[r2SCAN+rVV10] Cs2Hg2I4Br2·H2O (Pc, no. 7): m_e* (18° from [10−1]) = 0.20 m_0, electron m* (∥ b) = 0.43 m_0, m_e* (8° from [101]) = 0.75 m_0
[r2SCAN+U shifted to the HSE06 gap] La4Co3RuO12 (P-1, no. 2): long-wavelength limit of the optical refractive index n_∞ = 2.48, electronic dielectric constant = 6.15, n at 589 nm = 2.65, birefringence in the long-wavelength limit = 0.046, Δn(589 nm) = 0.429, direct absorption onset at α = 1 μm⁻¹ = 1.81 eV
[DFT (r2SCAN)] Ba2AgZn5 (Cmcm, no. 63): resistivity × MFP, worst axis = 33.3 ×10⁻¹⁶ Ω m²
[DFT (r2SCAN)] K4Sr(CN2)3 (Im-3m, no. 229): C–N nearest-neighbor distance = 1.24 Å, Sr–N nearest-neighbor distance = 2.65 Å, K–N nearest-neighbor distance = 2.84 Å